Simulation summary

Task: estimate the vdW-DF2 result for the AlCl₃ adsorption complex on clean Ag(111) (intact molecule, surface coverage 0.87 nm^-2).
Answer: length of the shortest adsorbate-to-surface Al-Ag bond 2.69 Å